First-principles data

transition-state theory on HSE06-D3(BJ)//r2SCAN+rVV10 gives the reaction ethanedithiol → C2H5S2* + H* (by S-H scission, opening one of the surface's Si-O bonds; ethanedithiol = 1,2-ethanedithiol) on methyl-terminated amorphous SiO2 with residual OH (2.8 Si-CH3 and 1.4 OH per nm²), a model of SiOCH (1.45 nm² supercell, gas pressure 10 Pa) (remark: r2SCAN+rVV10 missed its lab check on sticking probabilities; one patch of a glass that a learned potential made; the product can fall back, so it assumes a further step that takes 1 s; the slab may have a lower form) a log10 of the net rate per site in s⁻¹, ignoring competing reactions (150 °C) of -8.6, a log10 of the net rate per site in s⁻¹, ignoring competing reactions (250 °C) of -9.5, a log10 of the net rate per site in s⁻¹, ignoring competing reactions (350 °C) of -10.1 and a log10 of the net rate per site in s⁻¹, ignoring competing reactions (450 °C) of -10.5.